orthorhombic MoCo2B4 (space group Immm, #71), (110)-oriented single crystal, current in the (110) plane at 90° to [1-10], completely diffuse boundary scattering at the surfaces
functional: r2SCAN + a Boltzmann size-effect model
remark: not checked against measurements; its bulk resistivity comes from a calculation that missed its lab check
thin-film resistivity at 295 K (5 nm thick): 39.5 μΩ cm
thin-film resistivity at 295 K (10 nm thick): 28.0 μΩ cm
thin-film resistivity at 295 K (20 nm thick): 21.6 μΩ cm

orthorhombic Ta3B4 (space group Immm, #71), (100) single crystal, transport along [010], fully diffuse surface scattering (p = 0)
functional: r2SCAN + a Boltzmann size-effect model
remark: not checked against measurements; its bulk resistivity comes from a calculation that missed its lab check
thin-film resistivity at 295 K (5 nm thick): 25.0 μΩ cm
thin-film resistivity at 295 K (10 nm thick): 17.6 μΩ cm
thin-film resistivity at 295 K (20 nm thick): 13.7 μΩ cm

orthorhombic HfAu3 (space group Pmmn, #59), (110) surface on top, current in-plane and orthogonal to [001], single-crystal, purely diffuse surfaces, a the shorter of the a and b axes
functional: r2SCAN + a Boltzmann size-effect model
remark: not checked against measurements; its bulk resistivity comes from a calculation that missed its lab check
thin-film resistivity at 295 K (5 nm thick): 27.5 μΩ cm
thin-film resistivity at 295 K (10 nm thick): 22.3 μΩ cm
thin-film resistivity at 295 K (20 nm thick): 19.6 μΩ cm

Ca2Pt2Cd (space group Immm), averaged over orientations, single crystal with fully diffuse surfaces
functional: r2SCAN + spin-orbit coupling + a Boltzmann size-effect model
remark: not checked against measurements; its bulk resistivity comes from a calculation that missed its lab check
thin-film resistivity at 295 K (5 nm thick): 29.2 μΩ cm
thin-film resistivity at 295 K (10 nm thick): 21.2 μΩ cm
thin-film resistivity at 295 K (20 nm thick): 16.9 μΩ cm
thin-film resistivity at 295 K (50 nm thick): 14.2 μΩ cm

orthorhombic CaAu2 (space group Imma, #74), (110)-oriented single crystal, current in the (110) plane at 90° to [1-11], completely diffuse boundary scattering at the surfaces
functional: r2SCAN + a Boltzmann size-effect model
remark: not checked against measurements; its bulk resistivity comes from a calculation that missed its lab check
thin-film resistivity at 295 K (5 nm thick): 33.9 μΩ cm
thin-film resistivity at 295 K (10 nm thick): 24.0 μΩ cm
thin-film resistivity at 295 K (20 nm thick): 18.6 μΩ cm

LuCu2 (space group Imma), (011) top surface, current in that plane and perpendicular to [100], single crystal with fully diffuse surfaces
functional: r2SCAN + a Boltzmann size-effect model
remark: not checked against measurements; its bulk resistivity comes from a calculation that missed its lab check
thin-film resistivity at 295 K (5 nm thick): 38.1 μΩ cm
thin-film resistivity at 295 K (10 nm thick): 31.3 μΩ cm
thin-film resistivity at 295 K (20 nm thick): 27.6 μΩ cm